Q: What does r²SCAN+rVV10 give for a slab of Pca2_1 ZrO₂(001) in contact on both sides with the Ni face of short-circuited NiSi₂(001) electrodes (8 cation planes thick, fluorite-type NiSi2 strained to fit the film, abrupt single-domain model, polarization counted from cubic fluorite, at the interface that the polarization points away from) (remark: not checked against measurements; the electrode is strained by up to 5.8%)?
A: The number of contacts per unit area between film O and electrode Ni atoms is 7.5 per nm², the length of the shortest contact between oxygen in the film and nickel in the electrode is 1.85 Å, the average O(film)–Ni(electrode) contact distance is 1.85 Å, the number of contacts per unit area between film Zr and electrode Ni atoms is 7.5 per nm², the length of the shortest contact between zirconium in the film and nickel in the electrode is 3.24 Å and the average Zr(film)–Ni(electrode) contact distance is 3.24 Å.

Q: What does r²SCAN+rVV10 give for a metal-ferroelectric-metal stack of (111)-oriented Pca2_1 Hf₀.₅Zr₀.₅O₂ and Ni(111) electrodes at zero bias (6 cation planes thick, ordered alloy, fcc Ni strained to fit the film, abrupt single-domain model, polarization counted from cubic fluorite, at the interface that the polarization points toward) (remark: not checked against measurements)?
A: The number of contacts per unit area between film O and electrode Ni atoms is 11.0 per nm², the length of the shortest contact between oxygen in the film and nickel in the electrode is 1.97 Å, the average O(film)–Ni(electrode) contact distance is 2.03 Å, the number of contacts per unit area between film Hf and electrode Ni atoms is 17.7 per nm², the length of the shortest contact between hafnium in the film and nickel in the electrode is 2.76 Å and the average Hf(film)–Ni(electrode) contact distance is 3.15 Å.